DFT results

| formula | symmetry | case | theory | density of states N(E) averaged over approximately E$_{F}$ ± 0.4 eV [states/eV per atom] |
|---|---|---|---|---|
| HfZrO | P21/c | V substituting for Zr, 1 in 8 | hybrid DFT (HSE06) | 0.269 |